Computed values

| Formula | Symmetry | System | Functional | Remark | Result |
|---|---|---|---|---|---|
| amorphous In-Zn oxide (In:Zn = 2:1) | - | In atom (neighbours O at 2.04, 2.10, 2.12, 2.21 and 2.24 Å; nearest metal In at 3.21 Å; 3.35 Å from the defect) at an O vacancy holding two H (charge +1; as two H on metals; the missing O was bonded to 3 In and 1 Zn; nearest metals In at 2.2 Å, In at 2.2 Å, In at 2.5 Å, Zn at 2.6 Å and In at 3.3 Å) | HSE06 on r2SCAN geometries | a learned potential made the glass; the structure isn't a minimum in HSE06; this form is never the stable one in HSE06 | local s spin magnetization inside the PAW sphere 0.000 electrons; p contribution to the atom's net spin in its projector augmented-wave (PAW) sphere 0.003 electrons; d-orbital spin population in the atom's PAW sphere 0.002 electrons |
| Ga_i in CDO (SiCOH), CH3/Si = 2/3 | - | for q = 0, averaged over cells with only the lowest-energy site of each counted | r²SCAN | this method missed its lab check; the glass is a bond-switching model | shortest interatomic distance from Ga 2.81 Å |
| adsorbed SiHCH₃ on Si-terminated TaSi₂(10-12) | - | - | RPBE//rev-vdW-DF2 | the same calculation in rev-vdW-DF2 missed its lab check; the surface itself rearranges | ΔEf (vs. CH₄(g), SiH₄(g), H₂(g)) -0.09 eV |
| SiBr₂Cl₂/C49-TiSi₂(021) (Si-terminated, a < c < b) | - | - | optB88-vdW//rev-vdW-DF2 | the same calculation in rev-vdW-DF2 missed its lab check on binding energies | adsorption Gibbs free energy ΔG_ads(T, p) at T = 200 °C and p = 10 Pa, harmonic approximation 0.78 eV; adsorption Gibbs free energy ΔG_ads(T, p) at T = 300 °C and p = 10 Pa, harmonic approximation 1.03 eV; adsorption Gibbs free energy ΔG_ads(T, p) at T = 400 °C and p = 10 Pa, harmonic approximation 1.29 eV |
| substitutional Sb at the Nb site 1.2 Å below the Si-terminated NbSi₂(10-12) surface | - | Sb shifts off the site during geometry optimization | rev-vdW-DF2 | - | Sb z-coordinate relative to the top atoms of the clean slab (positive towards vacuum) 0.15 Å; Sb off-centering distance 1.47 Å; shortest Sb–Si distance 2.76 Å; shortest Sb–Nb distance 3.13 Å; Bader charge on Sb 0.01 e; maximum relaxation distance of any host atom 1.04 Å |
| adsorbed MoCl₅ on Si-terminated Mo₃Si(110) | - | - | r2SCAN+rVV10//rev-vdW-DF2 | the same calculation in rev-vdW-DF2 missed its lab check on binding energies | adsorption Gibbs free energy ΔG_ads(T, p) at T = 200 °C and p = 10 Pa, harmonic approximation -2.43 eV; adsorption Gibbs free energy ΔG_ads(T, p) at T = 300 °C and p = 10 Pa, harmonic approximation -2.13 eV; adsorption Gibbs free energy ΔG_ads(T, p) at T = 400 °C and p = 10 Pa, harmonic approximation -1.84 eV |
| gaseous Ru(CO)3(PH3) | - | name: tricarbonyl(phosphine)ruthenium | ωB97M-V without VV10//ωB97X-D3(BJ) | not checked against measurements | electronic contribution to the mean static polarizability 17.2 Å³ |
| amorphous Si₃N₄, surface groups: 4.3 NH₂/nm² + 4.3 NH/nm² | - | RuO4 adsorbed on a full inhibitor layer of CF3COOH (bound by CF3COOH + NH2* → C2O2F3* + NH3; 3.4 per nm²), 1.16 nm² supercell | transition-state theory on r2SCAN+rVV10 | not checked against measurements; one patch of a glass that a learned potential made; the slab has a lower form; with estimated vibrations | Ea(molecular desorption, 250 °C) in the Arrhenius rate law 0.50 eV; log10 of the desorption prefactor of the molecularly adsorbed species in s⁻¹ at 250 °C 15.4; log10 of the rate coefficient for molecular desorption in s⁻¹ at 150 °C 9.4; log10 of the rate coefficient for molecular desorption in s⁻¹ at 250 °C 10.6; log10 of the rate coefficient for molecular desorption in s⁻¹ at 350 °C 11.4 |
| hydrogenated amorphous silicon carbide (SiC:H) with 42% H (modelled as Si40C44H60) | - | reaction Si-C + H2O → Si-OH + H-C of one molecule with one Si-C bond, at one 1.91 Å bond picked for a low product, with the attacked Si bonded to 1 H and 3 C, and the leaving C to 1 H and 3 Si at angles of 101°, 103° and 131° to the bond | PBE0-D3(BJ) on r2SCAN+rVV10 geometries | barely checked against measurements; the glass is a bond-switching model; probably about 0.2 eV too low, to judge by coupled cluster on molecules | transition-state energy relative to the gas-phase molecule and pristine glass 1.31 eV; activation energy relative to the molecule's lowest-energy state next to the bond 1.46 eV |
| cubic rhodium (Rh) | Fm-3m | unsupported 1.76-nm-thick nanosheet with (111) faces, made, 8-atomic-layer slab, ordered O adsorption on the top side at a coverage of 8 × 10¹⁴ atoms/cm² | r²SCAN | magnetic here, unlike the bulk, perhaps spuriously | perpendicular offset Δz of O above the highest-lying atom of the film 1.16 Å; shortest O–Rh adsorbate–substrate distance 1.96 Å |
| gas-phase dissociative ionization e⁻ + GaMe2(StBu) → GaMe2 + StBu⁺ (rearranged) + 2 e⁻ | - | - | B2GP-PLYP-D3(BJ)//ωB97X-D3(BJ) | not checked against measurements | 0 K thermochemical threshold energy 10.00 eV |
| amorphous SiO₂ surface with an OH density of 4.1 nm⁻² | - | reaction O-[C3H9Si]* + Ru(acac)2(CO)2 → O-Ru(acac)(CO)2* + [C3H9Si]acac (Ru(acac)2(CO)2 = bis(acetylacetonato)dicarbonylruthenium) at a full inhibitor layer of (dimethylamino)trimethylsilane (bound by SiMe3(NMe2) + H* → SiC3H9* + C2H7N; 2.8 per nm²), less one molecule per cell,, A = 1.45 nm², P = 10 Pa | transition-state theory on ωB97M-V//r2SCAN+rVV10 | not checked against measurements; a higher saddle may lie on the way; crowded by its periodic images; one patch of a glass that a learned potential made; the slab has a lower form; with estimated vibrations | lg(k/s⁻¹) for the reaction starting from the adsorbed state, 250 °C -15.5 |